Computed values

PBEsol run on rhombohedral Na3HgF6 [R3], at a pressure of 8 GPa finished: minimum optical phonon frequency ω_min at the Γ point (imaginary modes negative) = 76.00 cm⁻¹
r²SCAN run on monoclinic Cd2Sn2As2BiSb [C2], ε_[100] = +1.2%, uniaxial finished: minimum optical phonon frequency ω_min at the Γ point (imaginary modes negative) = 34.47 cm⁻¹
r²SCAN run on Sr2PbO4-type Cd2SnO4, ε_[001] = +2.25%, uniaxial finished: minimum optical phonon frequency ω_min at the Γ point (imaginary modes negative) = 78.47 cm⁻¹, κl,avg (300 K) = 6.080 W m-1 K-1, average lattice thermal conductivity of the isotopically pure crystal at room temperature = 6.136 W m-1 K-1
r²SCAN run on tetragonal SrCaSb [I4/mmm], at a pressure of 6 GPa finished: minimum optical phonon frequency ω_min at the Γ point (imaginary modes negative) = 69.98 cm⁻¹
PBEsol run on hexagonal BeZn2STe2 [P63mc], (11-20) biaxial strain, ε = -1.5% finished: minimum optical phonon frequency ω_min at the Γ point (imaginary modes negative) = 27.49 cm⁻¹
PBEsol run on SnSi3O8 [C2/m] finished: minimum optical phonon frequency ω_min at the Γ point (imaginary modes negative) = 172.8 cm⁻¹, κl,avg (300 K) = 18.29 W m-1 K-1, average lattice thermal conductivity of the isotopically pure crystal at room temperature = 18.75 W m-1 K-1
rVV10 run on rhombohedral Ge2Sb2S2Te3 [R3m] finished: minimum optical phonon frequency ω_min at the Γ point (imaginary modes negative) = 27.09 cm⁻¹
Stillinger-Weber (force field) run on trigonal Zn2SeTe [P3m1], at a pressure of 0.5 GPa finished: minimum optical phonon frequency ω_min at the Γ point (imaginary modes negative) = 30.54 cm⁻¹
vdW-DF3-opt1 run on antifluorite Mg2C, (001) biaxial strain, ε = -1.5% finished: minimum optical phonon frequency ω_min at the Γ point (imaginary modes negative) = 372.7 cm⁻¹
HSE06 run on PtGeSi [F-43m] finished: minimum optical phonon frequency ω_min at the Γ point (imaginary modes negative) = 63.13 cm⁻¹
PET-OMat-S+D3(BJ) (machine-learned potential) run on trigonal HfSnS4 [P3m1], ε_[1-100] = +3%, uniaxial finished: minimum optical phonon frequency ω_min at the Γ point (imaginary modes negative) = 19.56 cm⁻¹
PBEsol run on orthorhombic Ga2AlN2P [Imm2] finished: minimum optical phonon frequency ω_min at the Γ point (imaginary modes negative) = 148.9 cm⁻¹
PBEsol run on orthorhombic La2BiSb2 [Immm] finished: minimum optical phonon frequency ω_min at the Γ point (imaginary modes negative) = 54.04 cm⁻¹
PBEsol run on rhombohedral Ag2SnGeBr6 [R3], ε_[0001] = -4.5%, uniaxial finished: minimum optical phonon frequency ω_min at the Γ point (imaginary modes negative) = 31.62 cm⁻¹
r2SCAN+D4 run on rhombohedral AgIO3 [R3m] finished: minimum optical phonon frequency ω_min at the Γ point (imaginary modes negative) = -87.20 cm⁻¹, mean electronic dielectric constant ε∞ = 4.242, long-wavelength index of refraction (isotropic average) = 2.060, ne − no = -0.164
HISS run on Ti3RePt2 [P4/mmm] finished: minimum optical phonon frequency ω_min at the Γ point (imaginary modes negative) = 74.80 cm⁻¹
PBEsol run on Zr3NbGa2C2 [P3m1] finished: minimum optical phonon frequency ω_min at the Γ point (imaginary modes negative) = 72.34 cm⁻¹, phonon-limited basal-plane resistivity at room temperature = 36.35 micro-ohm cm, c-axis electron-phonon resistivity at room temperature = 57.34 micro-ohm cm, λ = 0.355, conduction-electron mean free path at room temperature = 6.130 nm
rVV10 run on triclinic SICl [P1] (remark: doubtful: it relaxed to a cell whose proportions differ from the given one's by over 8%) finished: minimum optical phonon frequency ω_min at the Γ point (imaginary modes negative) = 32.45 cm⁻¹
MACE-MPA-0+D3(BJ) (machine-learned potential) run on monoclinic Hg3As2I2 [C2/m], at a pressure of 2 GPa finished: minimum optical phonon frequency ω_min at the Γ point (imaginary modes negative) = 29.38 cm⁻¹
PBEsol run on monoclinic Ca2SnO4 [P21/m], at a pressure of 4 GPa finished: minimum optical phonon frequency ω_min at the Γ point (imaginary modes negative) = -144.4 cm⁻¹, mean electronic dielectric constant ε∞ = 3.677, long-wavelength index of refraction (isotropic average) = 1.917
SevenNet-l3i5+D3(BJ) (machine-learned potential) run on chalcopyrite ZnSnN2, at a pressure of 5 GPa finished: minimum optical phonon frequency ω_min at the Γ point (imaginary modes negative) = 133.5 cm⁻¹
PBEsol run on monoclinic Ga4NP2As [Cm], (001) biaxial strain, ε = +2.4% finished: minimum optical phonon frequency ω_min at the Γ point (imaginary modes negative) = 74.58 cm⁻¹
r2SCAN+rVV10 run on trigonal Mo3SSe5 [P3m1] finished: minimum optical phonon frequency ω_min at the Γ point (imaginary modes negative) = 18.00 cm⁻¹
SevenNet-l3i5 (machine-learned potential) run on tetragonal ZrPbO4 [I-4m2] finished: minimum optical phonon frequency ω_min at the Γ point (imaginary modes negative) = 105.7 cm⁻¹
EAM (force field) run on hexagonal WPt5 [P-62m], at a pressure of 1.5 GPa finished: minimum optical phonon frequency ω_min at the Γ point (imaginary modes negative) = 54.48 cm⁻¹
PET-MAD-S 1.6 (machine-learned potential) run on hexagonal MoN2 [P-6m2], (0001) biaxial strain, ε = -1% finished: minimum optical phonon frequency ω_min at the Γ point (imaginary modes negative) = 544.7 cm⁻¹, κl,avg (300 K) = 203.5 W m-1 K-1, in-plane (⊥ c) lattice thermal conductivity at room temperature = 198.7 W m-1 K-1, c-axis component of the lattice thermal conductivity tensor at room temperature = 213.1 W m-1 K-1, average lattice thermal conductivity of the isotopically pure crystal at room temperature = 274.5 W m-1 K-1
r²SCAN run on monoclinic MgSn4Se5 [C2/m] finished: minimum optical phonon frequency ω_min at the Γ point (imaginary modes negative) = 15.92 cm⁻¹
vdW-DF-cx run on tetragonal LaAs2O4Br [P4/mmm] finished: minimum optical phonon frequency ω_min at the Γ point (imaginary modes negative) = -203.4 cm⁻¹
rVV10 run on monoclinic AuNO2F6 [P2/m], at a pressure of 1.5 GPa finished: minimum optical phonon frequency ω_min at the Γ point (imaginary modes negative) = 35.35 cm⁻¹
PBEsol run on tetragonal HfCoGe2 [P4/nmm], (110) biaxial strain, ε = +3% finished: minimum optical phonon frequency ω_min at the Γ point (imaginary modes negative) = 86.37 cm⁻¹
SevenNet-l3i5+D3(BJ) (machine-learned potential) run on cubic ScPdAs [F-43m] finished: minimum optical phonon frequency ω_min at the Γ point (imaginary modes negative) = 175.4 cm⁻¹
PET-OMAD-S (machine-learned potential) run on In3Ga2P4Sb [R3m], +1.6% biaxial strain in the (0001) plane, other dimensions held finished: minimum optical phonon frequency ω_min at the Γ point (imaginary modes negative) = 30.87 cm⁻¹